First-principles data

[hybrid DFT (HSE06)] rutile titanium dioxide, Mo_Ti, charge 0, spin 1, about C2h symmetry: net spin magnetization summed over all Mo sites = 1.51 electrons, net spin magnetization summed over all O sites = 0.27 electrons, net spin magnetization summed over all Ti sites = 0.22 electrons